First-principles data

Task: estimate the DFT-r2SCAN result for RaAl(BO$_{3}$)F$_{2}$ (space group #176).
Answer: calculated direct gap E$_{g}$,dir with spin-orbit coupling included 6.84 eV

Task: estimate the r2SCAN + spin-orbit coupling result for the francium sodium tantalum selenide FrNa$_{2}$TaSe$_{4}$ (space group #121).
Answer: valence-band spin splitting Δ$_{v}$ 7 meV, conduction-band spin splitting 2 meV and coefficient α of the linear-in-k spin splitting in the conduction band 0.06 eV Å